{"formula": "reduced-density amorphous InGaZnO4 (ρ = 5.24 g cm⁻³)", "case": "O atom (neighbours Ga at 1.83 Å (which has 4 O), In at 2.09 Å (5 O), In at 2.19 Å (5 O)), pristine, quenched model 4, 1 eV broadening, energies calibrated against the measured ZnO peak", "xc": "r²SCAN with a full core hole", "remark": "such values missed their lab check; a learned potential made the glass", "leading-edge position of the O K-edge XAS at σ_abs = 0.25 Mb [eV]": 531.64, "centre of gravity of the oxygen K-edge X-ray absorption spectrum over 528–548 eV [eV]": 538.58, "oxygen K-edge absorption peak energy (1st of 3 peaks) [eV]": 533.0, "absorption peak position E_peak at the O K edge (peak 2 of 3) [eV]": 536.7, "oxygen K-edge NEXAFS peak position (3rd peak out of 3) [eV]": 543.5}